As measured, TaGe2 (P6222) has a density of 11.28 g/cm³ (CrSi2 type, pycnometric). We ran r²SCAN on TaGe2 (tantalum germanide) in #180 and found that its density is 11.26 g cm⁻³, its energy relative to the most stable decomposition products is 26 meV atom⁻¹, its cohesive energy per atom is 5.44 eV atom⁻¹ and its DOS at E_F is 0.39 per eV per atom. When rhombohedral oxyfluoride-type YOF(0001) covered by Nb(110) is calculated with r2SCAN+rVV10, the vertical distance across the interface is 2.32 angstrom. When an a-P0.7In0.3O2.2 gate dielectric on GaN is calculated with r²SCAN (remark: a learned potential made the glass), the insulator density is 3.03 g cm⁻³ and the optical permittivity of the dielectric is 2.33. When 1L-Bi2Te2Se/1L-Bi2Te3 is calculated with r2SCAN+rVV10 with HSE06 band edges, the conduction band offset ΔE_c (positive if lower in the bottom layer) is 0.0899 eV. We ran r2SCAN+rVV10 on a Ti2AlC(0001)/NaI(100) stack, lattice match 2 (remark: this method failed a lab check: work of separation) and found that its work per unit area to separate the interface into two free surfaces is 0.925 J m-2. We ran r2SCAN+rVV10 with HSE06 band edges on a Mg2Ge(111)/BaMg2P2(0001) junction and found that its valence band offset ΔE_v (positive if lower in the substrate) is 1.46 eV and its conduction band offset ΔE_c (positive if lower in the substrate) is 0.121 eV. When Mg-terminated cubic perovskite-type KMgF3(001) covered by CuAu(101) is calculated with r2SCAN+rVV10 with HSE06 band edges, the barrier height Φ_Bn is 4.84 eV. When Er3AlC (erbium aluminum carbide) in #221 is calculated with r²SCAN, the modulus of rigidity (G) is 75 GPa and the modulus of elasticity in tension is 176 GPa.